Computed values

formula & system & method & remark & activation barrier (from the adsorbed state) [eV] & transition-state energy (relative to the separated reactants) [eV] & reverse barrier (from the adsorbed products) [eV] & overall barrier (largest rise from any state to a later one, desorption included) [eV] \\
\hline
SiO2(101) (α-cristobalite, 4.9 single silanols/nm²) & reaction Ge-O-H* + InMe3 → Ge-O-InMe2* + CH4 (next cycle's ligand exchange; following O-H* + GeCl4 → O-GeCl3* + HCl and then O-GeCl3* + H2O → O-GeCl2(OH)* + HCl and then O-GeCl2(OH)* + H2O → O-GeCl(OH)2* + HCl and then O-GeCl(OH)2* + H2O → O-Ge(OH)3* + HCl; the grafted Ge is bonded to one O of the surface), lateral cell size 1.63 nm² & RPBE//r2SCAN+rVV10 & r2SCAN+rVV10 missed its lab check on barriers & 0.63 & 0.67 & 1.43 & 0.67 \\